First-principles data

Crystal; Space group; System; Method; Remark; Substitution energy [eV]
Ni2NbSi2; I4/mmm; substitutional Co impurity at the Ni site (CoNi), site fraction 1/10; TM; doubtful: it includes the strain energy of another functional's geometry; 0.2
Ta4ZnGaC2; P-6m2; Cd substituting for Ga, 1 in 4; LDA; doubtful: it includes the strain energy of another functional's geometry; 0.9
TiNb2Ta3C6; P-1; substitutional B impurity at the C site (BC) (next to 2 Nb, 3 Ta and 1 Ti), site fraction 1/12; SG4; doubtful: it includes the strain energy of another functional's geometry; 0.2
alpha′-InAg3; -; substitutional Pd impurity at the In site (PdIn), site fraction 1/8; SG4; doubtful; -0.1
MoHf2Ti2C5; R-3m; substitutional Zr impurity at the Hf site (ZrHf), site fraction 1/8; r2SCAN+SOC; doubtful: it includes the strain energy of another functional's geometry; 0.2
AlPt2; Pnma; substitutional Ga impurity at the Pt site (GaPt) (site 1 of 2), site fraction 1/16; PBEsol; -; 0.2
Ba3ZnN2O; P4/mmm; P substituting for N, 1 in 8; r²SCAN; -; -0.4
Mn2CrSi; Fm-3m; substitutional Ti impurity at the Mn site (TiMn), site fraction 1/16; HSE06; -; -0.2
Pt7Ag5; Cm; Fe substituting for Pt (site 5 of 7), 1 in 21; PBEsol; -; -0.1
BeLiSb; Cmc2_1; substitutional Mg impurity at the Li site (MgLi), site fraction 1/8; r²SCAN; -; 1.8
Al2Ga6As7Sb; Pmm2; substitutional Se impurity at the As site (SeAs) (site 3 of 4), site fraction 1/14; PBEsol; -; 0.4
RhTaSi; Pnma; substitutional vanadium impurity at the Ta site, site fraction 1/8; r²SCAN; -; 0.6
La2Ir3AgSb4; C222; As substituting for Sb (site 3 of 3), 1 in 12; r2SCAN+SOC; doubtful: it includes the strain energy of another functional's geometry; -0.1
ZrCo2Si2; I4/mmm; substitutional Ag impurity at the Zr site (AgZr), site fraction 1/5; BEEF-vdW; -; 3.7
elpasolite CuNaRb2F6; -; substitutional Au impurity at the Cu site (AuCu), site fraction 1/4; r²SCAN; -; 3.0
Ca4TiN4; P-1; Ta substituting for Ti, 1 in 4; PBEsol; -; 0.7
NbS; P3m1; substitutional Zn impurity at the Nb site (ZnNb), site fraction 1/18; r²SCAN; -; 1.8
alpha-Ta2C; -; substitutional Cd impurity at the Ta site (CdTa), site fraction 1/18; LDA; doubtful: it includes the strain energy of another functional's geometry; 3.6
NbGaF6; P312; Mo substituting for Nb, 1 in 6; r²SCAN; doubtful: it includes the strain energy of another functional's geometry; 4.3
B2 AlRu; Pm-3m; substitutional Zr impurity at the Al site (ZrAl), site fraction 1/16; LAK; doubtful: it includes the strain energy of another functional's geometry; 0.0
LuHCl; -; substitutional F impurity at the H site (FH) in a sheet, site fraction 1/8; PBEsol; -; -3.4
Al9Cu2Pt4; P-1; substitutional Mn impurity at the Cu site (MnCu), site fraction 1/4; r²SCAN; -; 0.4
Mg3Cd3S4Te2; P3m1; Sb substituting for Te (next to 3 Cd and 1 Mg), 1 in 8; r²SCAN; -; 1.5
Sc4RhPd3; P4/mmm; Ag substituting for Pd (next to 6 Pd and 8 Sc), 1 in 12; r2SCAN+rVV10; -; 1.3